Calculated properties

RuCuAg in #107 by PET-OMAD-S (machine-learned potential) -> volume 14 Å³/atom
CoNi2Cu2 in #139 by DFT-PBEsol -> volume 11 Å³/atom
Sn3C2Ge in #119, neutral vacant Sn site (2-fold site), calculated in a cell of 30 atoms by DFT (LDA) -> density of states within about 0.4 eV of the Fermi level 0.249 states/eV per atom
InGa2AlO6 in R3, neutral Ga-on-Al antisite, 40-atom cell by DFT-PBEsol -> mean outward shift of the defect site's first shell of neighbours 0.053 Å, largest shift of a host atom 0.066 Å
In5NP3As in Imm2, (010) surface, 6.1 Å film by r2SCAN+D3(BJ) -> ionization potential 4.9 eV
Nb (columbium) by DFT-r2SCAN -> density of states within about 0.2 eV of the Fermi level 1.372 states/eV per atom, mean Fermi velocity 6.170 10⁵ m/s
Cd3ZnTeSe3 in R3m by DFT-PBE -> bulk modulus 45 GPa
PbCdSSe in R3m, (11-20) surface, 10.6 Å film by BLYP -> ionization potential 4.9 eV
InYAl2N4 in P3m1 by DFT-PBE -> calculated band gap 1.4 eV
AlBN2 in P3m1, (11-20) surface, 4.3 Å film by PBE0@PBE -> calculated band gap 3.5 eV
orthorhombic perovskite scandium orthoaluminate, Hf replacing Sc, 25% Hf substitution by RPBE (remark: doubtful) -> net spin moment of the cell 1 μB
NaLiNb2O6 in #146, Mg replacing Li, 1 out of 4 by MACE-MPA-0+D3(BJ) (machine-learned potential) -> substitution energy -1.5 eV
WMoO6 in #103 by DFT-PBEsol -> formation energy -2.1 eV/atom
Mg8ZnCdO10 in #12 by SevenNet-0+D3(BJ) (machine-learned potential) -> bulk modulus 150 GPa
SnF2 (tin difluoride) in #92, (001) slab, thickness t = 10.6 Å by DFT-PBE -> electron affinity 2.4 eV
rock-salt cadmium monoxide by PBE+U -> density of states within about 0.4 eV of the Fermi level 0.047 states/eV per atom
(311) cubic strontium difluoride surface, thickness t = 10.4 Å by WC (remark: doubtful: it includes the strain energy of another functional's geometry) -> surface energy 0.9 J/m2 [lab value: SrF2 (fluorite, Fm-3m): surface energy 0.42 J/m² (controlled cleavage)]
(110) ScAuGe surface in #216, thickness t = 6.7 Å by optB88-vdW (remark: doubtful: it includes the strain energy of another functional's geometry) -> surface energy 1.6 J/m2
MnRhP4 in P2/m by MACE-MPA-0 (machine-learned potential) -> shear modulus (Hill average) 109.1 GPa, Young's modulus (Hill average) 270.5 GPa, Poisson's ratio (Hill average) 0.240, longitudinal speed of sound in a polycrystal 7.554 km/s, transverse speed of sound in a polycrystal 4.420 km/s, elastic Debye temperature 605.9 K
(100) ferroelectric orthorhombic hafnium dioxide surface, thickness t = 5.2 Å by HSE06@PBE -> ionization potential 8.6 eV
Ru (elemental ruthenium), (10-10) slab, thickness t = 4.7 Å by RPBE (remark: doubtful: it includes the strain energy of another functional's geometry) -> surface energy 2.7 J/m2
Pb4Al2TaNbO12 in I4/mmm, neutral O vacancy (next to 1 Al and 1 Nb), 40-atom cell, from the pure elements by DFT-PBE -> formation energy 5.0 eV
(010) HfTiS4 surface in #7, thickness t = 12.4 Å by DFT-PBE -> calculated band gap 1.0 eV
SnSi7 in #215 by DFT-PBE -> volume 22 Å³/atom